Calculated properties

Formula & Space group & Case & Functional & Remark & ⁹¹Zr Fermi contact term A$_{iso}$ [MHz] \\
\hline
monoclinic ZrO$_2$ & P2$_1$/c & complex formed by C substituting for O and an O monovacancy, charge +1, spin 1/2, on the O site with 4 Zr at a mean 2.21 Å and the O site with 3 Zr at a mean 2.09 Å, about C1 symmetry, nucleus: Zr with 6 O at 2.06 to 2.32 Å and 1 C at 2.39 Å, 2.39 Å from the atom with the most spin & HSE06 hybrid DFT & this charge is never the stable one; the isotropic part is numerically unsure by about 3 MHz; the isotropic part lacks core polarization & -19.1 \\